First-principles data

Compound, Functional, Work of interfacial separation [J/m2], Minimum distance across the interface d_min [Å], Contact potential difference [eV]
P-42_1c Pd4S(100)/Pm-3m PrB6(111), r²SCAN+rVV10, 3.26, 2.15, 0.93
P4_12_12 Ti5Si4(001)/Fm-3m ZrN(100), r²SCAN+rVV10, 2.69, 2.04, 2.24